Computed values

r2SCAN with HSE06 band edges gives interstitial Pd in ZrO2 [P42/nmc] (in the growth that favours it most, with chemical potentials relative to the elements of 0 eV for Pd) (remark: a lower state may be missing; not checked against measurements) a defect formation energy of the +3 charge state for EF at the valence band edge of -2.85 eV, a defect formation energy of the +2 charge state for EF at the valence band edge of -0.83 eV, a defect formation energy of the +1 charge state for EF at the valence band edge of 2.15 eV, a defect formation energy of the 0 charge state for EF at the valence band edge of 5.37 eV and an E_form (EF at midgap) of 4.88 eV.

r2SCAN with HSE06 band edges gives a W-for-Ce substitution in ceria (CeO2) [Fm-3m] (under the most favourable growth conditions for the dopant, Δμ_W = -0.29 eV and Δμ_Ce = -4.6 eV relative to the elemental phases) (remark: not checked against measurements) a defect formation energy of the +2 charge state for EF at the valence band edge of -4.60 eV and an E_form (EF at midgap) of -0.97 eV.

r2SCAN with HSE06 band edges predicts that a Mg-for-Si substitution in zinc-blende Ge0.5Si0.5 (under the most favourable growth conditions for the dopant, Δμ_Mg = -0.53 eV and Δμ_Si = 0 eV relative to the elemental phases) (remark: not checked against measurements) has a defect formation energy of the 0 charge state for EF at the valence band edge of 2.52 eV, a defect formation energy of the -1 charge state for EF at the valence band edge of 2.87 eV, a defect formation energy of the -2 charge state for EF at the valence band edge of 3.43 eV and an E_form (EF at midgap) of 2.32 eV.

r2SCAN with HSE06 band edges gives K on Cu's site in Cu2O [Pn-3m] (in the growth that favours it most, with chemical potentials relative to the elements of -1.73 eV for K and 0 eV for Cu) (remark: not converged with the cell's size; not checked against measurements) a defect formation energy of the 0 charge state for EF at the valence band edge of 0.92 eV and an E_form (EF at midgap) of 0.92 eV.

r2SCAN with HSE06 band edges gives an interstitial Mn atom in beta-SiC (optimal growth conditions for doping, Mn at -0.39 eV on a chemical-potential scale where the pure element is 0) (remark: a lower state may be missing; not checked against measurements) a defect formation energy of the +2 charge state for EF at the valence band edge of 2.52 eV, a defect formation energy of the +1 charge state for EF at the valence band edge of 3.87 eV and an E_form (EF at midgap) of 4.75 eV.

r2SCAN with HSE06 band edges gives an interstitial Mo atom in anosovite-type Ta3N5 (at Δμ(Mo) = -0.08 eV vs. the element) (remark: a lower state may be missing; an unsure finite-size correction; not checked against measurements) a defect formation energy of the +6 charge state for EF at the valence band edge of -6.44 eV, a defect formation energy of the +5 charge state for EF at the valence band edge of -5.66 eV, a defect formation energy of the +4 charge state for EF at the valence band edge of -4.86 eV and an E_form (EF at midgap) of -0.32 eV.

r2SCAN with HSE06 band edges gives an Y-for-Hf substitution in ordered Hf0.5Zr0.5O2 [Cmmm] (under the most favourable growth conditions for the dopant, Δμ_Y = -8.3 eV and Δμ_Hf = -9.21 eV relative to the elemental phases) (remark: the host itself is unstable; the chemical potentials are unsure; not checked against measurements) a defect formation energy of the +1 charge state for EF at the valence band edge of 2.29 eV, a defect formation energy of the -1 charge state for EF at the valence band edge of 2.60 eV and an E_form (EF at midgap) of -0.05 eV.

r2SCAN with HSE06 band edges gives a Hf-for-Al substitution in ordered Sc0.125Al0.875N [Cm] (ordered alloy, 2a site coordinated by 4 N at an average distance of 1.91 Å, under the growth conditions most favorable for this defect, Δμ_Hf = -3.52 eV and Δμ_Al = -2.23 eV relative to the elemental phases) (remark: the host itself is unstable; the chemical potentials are unsure; not checked against measurements) a defect formation energy of the +1 charge state for EF at the valence band edge of -1.34 eV, a defect formation energy of the -1 charge state for EF at the valence band edge of 8.40 eV, a defect formation energy of the -2 charge state for EF at the valence band edge of 14.24 eV and an E_form (EF at midgap) of 1.33 eV.

r2SCAN+rVV10 with HSE06 band edges gives a K-for-In substitution in zinc-blende InAs [F-43m] (under the most favourable growth conditions for the dopant, Δμ_K = -1.23 eV and Δμ_In = -0.61 eV relative to the elemental phases) (remark: not converged with the cell's size; not checked against measurements) a defect formation energy of the 0 charge state for EF at the valence band edge of 2.96 eV, a defect formation energy of the -1 charge state for EF at the valence band edge of 3.90 eV, a defect formation energy of the -2 charge state for EF at the valence band edge of 4.77 eV and an E_form (EF at midgap) of 2.96 eV.

r2SCAN with HSE06 band edges predicts that a La-for-Ga substitution in wurtzite GaN (under the most favourable growth conditions for the dopant, Δμ_La = -2.21 eV and Δμ_Ga = -0.27 eV relative to the elemental phases) (remark: not converged with the cell's size; not checked against measurements) has a defect formation energy of the +1 charge state for EF at the valence band edge of 2.13 eV, a defect formation energy of the 0 charge state for EF at the valence band edge of 2.48 eV and an E_form (EF at midgap) of 2.48 eV.

r2SCAN with HSE06 band edges predicts that Hf on Ge's site in rutile GeO2 [P42/mnm] (in the growth that favours it most, with chemical potentials relative to the elements of -6.07 eV for Hf and 0 eV for Ge) (remark: not checked against measurements) has a defect formation energy of the 0 charge state for EF at the valence band edge of 1.40 eV and an E_form (EF at midgap) of 1.40 eV.

HSE06 hybrid DFT predicts that Ir on Zr's site in ZrSiO4 [I41/amd] (with the pure elements as reservoirs) (remark: a hybrid suits this metal reservoir poorly; not checked against measurements) has a defect formation energy of the -2 charge state for EF at the valence band edge of 19.81 eV and a defect formation energy of the -3 charge state for EF at the valence band edge of 25.05 eV.

r2SCAN with HSE06 band edges gives a Bi-for-Hf substitution in monoclinic HfO2 [P2_1/c] (under the most favourable growth conditions for the dopant, Δμ_Bi = -1.56 eV and Δμ_Hf = -9.21 eV relative to the elemental phases) (remark: not checked against measurements) a defect formation energy of the +1 charge state for EF at the valence band edge of -0.28 eV, a defect formation energy of the 0 charge state for EF at the valence band edge of 1.63 eV, a defect formation energy of the -1 charge state for EF at the valence band edge of 3.54 eV and an E_form (EF at midgap) of 0.70 eV.

r2SCAN+rVV10 with HSE06 band edges predicts that an Y-for-Ge substitution in α-GeSe [Pnma] (under the most favourable growth conditions for the dopant, Δμ_Y = -4.82 eV and Δμ_Ge = 0 eV relative to the elemental phases) (remark: not converged with the cell's size; not checked against measurements) has a defect formation energy of the +1 charge state for EF at the valence band edge of 0.40 eV and an E_form (EF at midgap) of 1.08 eV.

r2SCAN with HSE06 band edges gives a B-for-Y substitution in bixbyite Y2O3 (substitutional 8a site bonded to 6 O, mean bond length at the site 2.28 Å, chemical-potential limit that minimises the formation energy, μ_B − μ_B(elemental) = -5.54 eV, μ_Y − μ_Y(elemental) = -8.04 eV) (remark: an unsure finite-size correction; not checked against measurements) a defect formation energy of the +4 charge state for EF at the valence band edge of 0.13 eV.

r2SCAN with HSE06 band edges gives a Sn-for-S substitution in hawleyite (CdS) (under the most favourable growth conditions for the dopant, Δμ_Sn = 0 eV and Δμ_S = -1.61 eV relative to the elemental phases) (remark: not checked against measurements) a defect formation energy of the +2 charge state for EF at the valence band edge of 0.33 eV, a defect formation energy of the +1 charge state for EF at the valence band edge of 1.04 eV, a defect formation energy of the 0 charge state for EF at the valence band edge of 2.42 eV, a defect formation energy of the -1 charge state for EF at the valence band edge of 4.36 eV and an E_form (EF at midgap) of 2.10 eV.

r2SCAN with HSE06 band edges predicts that a Ru-for-Al substitution in alpha-Al2O3 [R-3c] (under the most favourable growth conditions for the dopant, Δμ_Ru = 0 eV and Δμ_Al = -5.57 eV relative to the elemental phases) (remark: not converged with the cell's size; an unsure finite-size correction; not checked against measurements) has a defect formation energy of the +3 charge state for EF at the valence band edge of -3.26 eV.

r2SCAN+rVV10 with HSE06 band edges gives an interstitial Ta atom in rhombohedral MoS2 (optimal growth conditions for doping, Ta at -0.97 eV on a chemical-potential scale where the pure element is 0) (remark: a lower state may be missing; an unsure finite-size correction; not checked against measurements) a defect formation energy of the +4 charge state for EF at the valence band edge of 2.73 eV and a defect formation energy of the +3 charge state for EF at the valence band edge of 1.89 eV.

r2SCAN with HSE06 band edges predicts that B on O's site in YAG (Y3Al5O12) [Ia-3d] (in the growth that favours it most, with chemical potentials relative to the elements of -0.37 eV for B and -5.5 eV for O) (remark: an unsure finite-size correction; not checked against measurements) has a defect formation energy of the +5 charge state for EF at the valence band edge of -12.74 eV, a defect formation energy of the +4 charge state for EF at the valence band edge of -9.06 eV, a defect formation energy of the +3 charge state for EF at the valence band edge of -7.17 eV, a defect formation energy of the -3 charge state for EF at the valence band edge of 22.03 eV and an E_form (EF at midgap) of 2.21 eV.

r2SCAN with HSE06 band edges predicts that an interstitial Si atom in w-InN (at Δμ(Si) = -2.71 eV vs. the element) (remark: an unsure finite-size correction; a lower state may be missing; not checked against measurements) has a defect formation energy of the +4 charge state for EF at the valence band edge of 0.24 eV and an E_form (EF at midgap) of 1.60 eV.

r2SCAN+rVV10 with HSE06 band edges + a polaron self-interaction correction gives a Ge-for-Te substitution in zinc-blende ZnTe (under the most favourable growth conditions for the dopant, Δμ_Ge = 0 eV and Δμ_Te = -1.07 eV relative to the elemental phases) (remark: not checked against measurements) a defect formation energy of the -1 charge state for EF at the valence band edge of 2.74 eV and an E_form (EF at midgap) of 1.58 eV.

r2SCAN with HSE06 band edges gives a Be-for-Zn substitution in ZnInGaO4 [R3m] (under the most favourable growth conditions for the dopant, Δμ_Be = -4.85 eV and Δμ_Zn = -2.18 eV relative to the elemental phases) (remark: an unsure finite-size correction; not checked against measurements) a defect formation energy of the +3 charge state for EF at the valence band edge of -0.08 eV.

HSE06 hybrid DFT predicts that a Rh-for-La substitution in hexagonal La2O3 (each chemical potential set to the energy per atom of the pure element) (remark: an unsure finite-size correction; a hybrid suits this metal reservoir poorly; not checked against measurements) has a defect formation energy of the +6 charge state for EF at the valence band edge of 2.90 eV.

r2SCAN+rVV10 with HSE06 band edges predicts that a Ru-for-Al substitution in ordered In0.75Al0.25As [P-43m] (ordered alloy, at the chemical-potential limit that minimizes the defect formation energy, μ_Ru = -0.63 eV and μ_Al = -0.83 eV referenced to the elements) (remark: not checked against measurements) has a defect formation energy of the +3 charge state for EF at the valence band edge of 2.69 eV, a defect formation energy of the +2 charge state for EF at the valence band edge of 2.11 eV, a defect formation energy of the +1 charge state for EF at the valence band edge of 1.80 eV, a defect formation energy of the 0 charge state for EF at the valence band edge of 2.62 eV, a defect formation energy of the -1 charge state for EF at the valence band edge of 3.79 eV and a defect formation energy of the -2 charge state for EF at the valence band edge of 5.24 eV.